First-principles data

A (11-20)-oriented surface of PdPtF6 (#148) (13.2 Å film) was studied in DFT (PBE), where its surface energy equals 0.36 J m-2.

A (110)-oriented surface of bcc Ta (13.9 Å film) was studied in DFT (PBE), where its average DOS within approximately ±0.2 eV of the Fermi level equals 1.303 states/eV per atom.

Within HSE06@PBE, an ultrathin sheet of BiSbTe3 (#160) (1 layer) (remark: doubtful) is found to have an electron affinity of 3.99 eV.

Ru4Rh2CoNiAl8 (#65) was studied in PW91, where its theoretical E_gap equals 0.00 eV.

A (11-20)-oriented surface of Hg2SSe (#156) (8.7 Å film) was studied in DFT (PBE), where its IP equals 5.64 eV.

An ultrathin sheet of BiSbSeTe2 (#160) (1 layer) was studied in PBE+D3(BJ), where its mean distance to the closest neighbouring atom equals 2.971 Å, its thickness between the outermost atoms equals 7.373 Å and its lattice constant a equals 4.205 Å.

The (10-11) surface of In2S3 (R-3c) (8.2 Å film) was studied in DFT (PBE), where its electron affinity equals 5.28 eV.

Within r2SCAN meta-GGA, Hg at the Ga position (HgGa) (site 1 of 2) in defect chalcopyrite CdGa2Se4 (1 in 10) is found to have a lattice constant a of 5.791 Å, a cell length c of 10.96 Å, an average distance from the dopant site to its 4 nearest neighbors of 2.657 Å and a change in average atomic volume of 0.388 %.

tetragonal TlInTe2 (I4/mcm) was studied in MACE-MPA-0 (machine-learned potential), where its shear modulus (VRH average) equals 10.03 GPa, its Young's modulus (Voigt–Reuss–Hill average) equals 25.95 GPa, its C11 equals 28.44 GPa, its C12 equals 16.21 GPa, its C13 equals 12.05 GPa and its C33 equals 56.68 GPa.

A neutral Te vacancy defect (VTe) (site 3 of 8) in NbW3Te8 (#6) (24-atom cell) was studied in r2SCAN+D3(BJ), where its average DOS within approximately ±0.4 eV of the Fermi level equals 0.377 states/eV per atom.

Within r2SCAN meta-GGA, cubic perovskite SrTiO3 is found to have a shear modulus (VRH average) of 122.3 GPa, a Young's modulus (Voigt–Reuss–Hill average) of 302.0 GPa, a C11 of 352.8 GPa, a C12 of 107.8 GPa, a C44 of 122.2 GPa and a ν_H of 0.234. Experimentally, it has a shear modulus of 115 GPa, a Young's modulus of 267 GPa, a C11 of 316 GPa (cubic, single crystal, 298 K, adiabatic), a C12 of 102.5 GPa (single crystal, 293 K, ultrasonic), a C44 of 127 GPa (cubic) and a Poisson's ratio of 0.23.

Sn2GeSiO8 (Cmmm) was studied in r2SCAN meta-GGA, where its lattice constant a equals 6.346 Å, its cell length b equals 6.481 Å and its cell length c equals 6.004 Å.

An ultrathin sheet of HfZr3S8 (#164) (1 layer) was studied in PBE+D3(BJ), where its IP equals 6.39 eV.

V4MoWO16 (#5) was studied in LAK, where its mean atomic volume equals 13.2 Å³/atom.

The (100) surface of NbMo (Cmmm) (6.4 Å film) was studied in AM05, where its work function equals 3.19 eV.

P substituting for C (site 1 of 4) in GeSi2C2Sn (P3m1) (1 in 12) was studied in DFT-LDA, where its average DOS within approximately ±0.4 eV of the Fermi level equals 0.149 states/eV per atom.